Formula, System, Method, Remark, Energy to detach one atom as an isolated adatom [eV]
3-atom Ni cluster on β-Si₃N₄(101̄0) with 4.5 NH₂ and 4.5 NH per nm², "lowest form found, unreacted with the surface", r2SCAN+rVV10, this method missed its lab check; may include a change of the surface itself; an atom lies within the surface; rests on an intact structure that is metastable against reacting with the surface; the flat form isn't level, 1.78
"Au_6 on Si(111) terminated with 1 ML CH₃, counted as one CH₃ per top Si atom", "lowest form found, unreacted with the surface", r2SCAN+rVV10, "this method missed its lab check; may include a change of the surface itself; an atom lies within the surface; includes the cost of raising sunken adatoms to the surface; the intact adatom is only metastable; a larger cell may hold a lower, longer shape; rests on an intact structure that is metastable against reacting with the surface; the program warned about an electronic state", 2.84
3-atom Pd nanocluster on a single-layer 1T-HfS₂ nanosheet, "lowest form found, unreacted with the surface", r2SCAN+rVV10, this method missed its lab check; rests on an intact structure that is metastable against reacting with the surface, 0.01
Mo_4 cluster on the clean IrO₂(110) surface, "lowest form found, unreacted with the surface", r2SCAN+rVV10, this method missed its lab check; may include a change of the surface itself; rests on an intact structure that is metastable against reacting with the surface; the program warned about an electronic state; the thin slab distorts, 0.27
Zn_5 supported on non-terminated Ge(100) with a p(2×2) buckled-dimer structure, "lowest form found, unreacted with the surface", rev-vdW-DF2, the same calculation in r2SCAN+rVV10 missed its lab check; may include a change of the surface itself, 0.35